compound, space group, system, method, remark, result
monoclinic BaTe4, No. 14, -, r²SCAN, -, bulk modulus K 24 GPa
hexagonal Mo2Tc2C3(10-12) surface, No. 187, -, r²SCAN, -, surface energy per unit area 3.46 J/m2
trigonal Hf6Hg5C5, No. 164, -, r²SCAN, -, formation energy -0.72 eV/atom
tetragonal YbFe2Ge2(103) surface, No. 139, -, r²SCAN, -, *OH adsorption energy ΔE from r2SCAN -0.90 eV; r²SCAN ΔE_ads(Cl) -1.62 eV; r2SCAN adsorption energy of Cl relative to that of OH -0.72 eV
HfSnS3, P21/m, -, HSE06+D3, -, calculated Eg 1.23 eV
triclinic Ba7Bi2Te4(-212) surface, No. 1, -, r2SCAN+rVV10, -, surface energy per unit area 0.52 J/m2
orthorhombic RuSiAsP, No. 62, -, r²SCAN, -, density ρ 6.00 g/cm³; formation energy with respect to competing phases 50 meV/atom; cohesive energy 4.74 eV/atom
Ti2TaC2N, P63/mmc, -, r²SCAN, -, formation energy -1.24 eV/atom
tetragonal tantalum ditelluride (TaTe2), No. 139, -, r²SCAN, the magnetic order is undecided, largest atomic magnetic moment 0.28 Bohr magnetons; net magnetization 0.05 T; absolute DOS spin polarization at EF 10 %; energy advantage of parallel spin alignment over the best alternative arrangement 1 meV per magnetic atom
AgCuZnSiSe4, I-4, -, HSE, -, magnetization M 0.00 μ_B/atom
Ti(SO4)(OH)2, Pnma, -, r²SCAN, -, formation energy with respect to competing phases 33 meV/atom
monoclinic ScTi3Ni3Pt9, No. 12, -, r²SCAN, -, volume per atom 14.4 Å³ per atom
orthorhombic Ba2SrO3(150) surface, No. 71, -, r²SCAN, -, surface energy per unit area 0.53 J/m2
rhombohedral TlErZnS3, No. 160, -, HSE, 4f levels left out, calculated Eg 2.09 eV
orthorhombic CdAlSbTe, No. 31, -, r2SCAN+rVV10, -, calculated Eg 1.54 eV
monoclinic hafnium germanate (HfGeO4), No. 14, (001) surface, r²SCAN, perhaps lowered by a distortion, surface energy per unit area 0.70 J/m2